DFT results

compound	symmetry	system	functional	remark	result	measured
Ti3Cr2MoN6	P-6, no. 174	-	PBEsol	-	largest spin moment on one atom 0.359 μB; energy of mixing from TiMoN2 and TiCrN2 in the P-6 structure 2.196 meV/atom	-
ZnMnS2	P3m1, no. 156	-	PBE	-	largest spin moment on one atom 4.165 μB	-
TlGaSSe	P-6m2, no. 187	As replacing S, 1 in 8	HSE03	-	largest spin moment on one atom 0.183 μB	-
CaMn2O4	Fddd, no. 70	-	WC	-	largest spin moment on one atom 3.549 μB	CaMn2O4 (orthorhombic, Pbcm): ordered moment 3.6 μB (for Mn, 4.2 K)
FeNbO4	Cmmm, no. 65	under +2% of biaxial strain in the (001) plane ({001} on the underlying tetragonal axes)	PBE	not the ground state	largest spin moment on one atom 3.911 μB	-
K2RhF6	-	(10-10) film, about 10 Å thick, with Na for the outermost K	PBEsol	-	largest spin moment on one atom 0.514 μB	-
L11 NiCu	R-3m	neutral Ni vacancy, 32-atom cell	PBEsol	-	largest spin moment on one atom 0.230 μB	-
HfTiVN3 (010) surface	Imm2, no. 44	6.5 Å film	PBE	doubtful	largest spin moment on one atom 0.000 μB	-